At the r²SCAN level, a (332) slab of Hf2Si (hafnium silicide) (I4/mcm) shows a surface energy σ of 2.35 J/m2.
According to r²SCAN, a (010) slab of ScGaAl2O6 (scandium gallium aluminum oxide) (Cm) has a surface energy σ of 1.88 J/m2.
At the r²SCAN level, intermetallic Nb12MoSn3 (001) (Pmmm) shows a surface energy σ of 2.13 J/m2.
According to r²SCAN, the (0001) surface of V9TlSn2 (P-3c1) has a surface energy σ of 2.13 J/m2.
According to r2SCAN+rVV10, intermetallic MoMnRu6 (10-11) (P-6m2) has a surface energy σ of 3.36 J/m2.
According to r²SCAN, GaMn6Nb6Si4Zn (20-21) (P3) has a surface energy σ of 2.33 J/m2.
At the r2SCAN+rVV10 level, intermetallic Li3In3Sn5 (11-20) (R3m) shows a surface energy σ of 0.69 J/m2.
At the r²SCAN level, a (010) slab of Ti4GaB6 (titanium gallium boride) (Cmmm) shows a surface energy σ of 1.68 J/m2.
At the PBEsol level, AlC3Cr2Ti2 MAX phase (10-10) shows a surface energy σ of 2.16 J/m2.
At the r²SCAN level, intermetallic HfMn3Co3Ru (11-20) (R-3m) shows a surface energy σ of 2.22 J/m2.
At the r2SCAN+rVV10 level, a (011) slab of Tl2In2Se3 (thallium indium selenide) (P2_1/c) shows a surface energy σ of 0.50 J/m2.
At the r²SCAN level, GeLi2Mn2O5 (110) (Imm2) shows a surface energy σ of 0.85 J/m2.
According to r²SCAN, a (101) slab of La2AgO4 (lanthanum silver oxide) (I4/mmm) has a surface energy σ of 0.93 J/m2.
According to r²SCAN, a (10-11) slab of MgTiO2 (magnesium titanium oxide) (R-3m) (remark: perhaps lowered by a distortion) has a surface energy σ of 1.27 J/m2.
According to r²SCAN, a (001) slab of TaNb4Fe4As4 (tantalum niobium iron arsenide) (I4/m) has a surface energy σ of 1.95 J/m2.
At the r2SCAN+rVV10 level, the (01-11) surface of Sc4MnCo6Si (P-3m1) shows a surface energy σ of 2.23 J/m2.
According to r²SCAN, the (110) surface of Na2NiAlO4 (Imma) has a surface energy σ of 0.77 J/m2.
At the r²SCAN level, the (100) surface of Ca4P2Te (I-42d) shows a surface energy σ of 0.71 J/m2.
According to r²SCAN, MnP-type IrSi (010) has a surface energy σ of 2.04 J/m2.
At the r²SCAN level, a (10-12) slab of Li2VMo3N6 (lithium vanadium molybdenum nitride) (P6_322) shows a surface energy σ of 2.64 J/m2.
According to r2SCAN+rVV10, a (001) slab of Na2HgGe (sodium mercury germanide) (Cmcm) has a surface energy σ of 0.67 J/m2.
According to r²SCAN, intermetallic Pd2PtCuHg2 (102) (P4mm) has a surface energy σ of 1.18 J/m2.
At the r²SCAN level, the (001) surface of Ge3ReO8 (Pmn21) (remark: perhaps lowered by a distortion) shows a surface energy σ of 1.28 J/m2.
According to r²SCAN, a (100) slab of CuNi3O6 (copper nickel oxide) (Cmmm) has a surface energy σ of 1.48 J/m2.
According to r²SCAN, Ti3P-type SiTa3 (110) has a surface energy σ of 2.43 J/m2.
According to r²SCAN, the (010) surface of AgGaS2 (P21/c) has a surface energy σ of 0.33 J/m2.
According to r²SCAN, a (101) slab of CeCoB4 (cerium cobalt boride) (P4/mmm) has a surface energy σ of 2.41 J/m2.
At the r²SCAN level, a (311) slab of Fe3TcO8 (iron technetium oxide) (C2) shows a surface energy σ of 0.63 J/m2.
At the r2SCAN+rVV10 level, the (211) surface of BaHgSnTe4 (Fdd2) shows a surface energy σ of 0.40 J/m2.
At the r²SCAN level, intermetallic Ni3Pd2Cu (110) (P4/mmm) shows a surface energy σ of 1.86 J/m2.
At the r²SCAN level, the (116) surface of NbWB2 (I41md) shows a surface energy σ of 3.33 J/m2.
At the r²SCAN level, a (311) slab of TlAgCd6O8 (thallium silver cadmium oxide) (Fm-3m) shows a surface energy σ of 1.00 J/m2.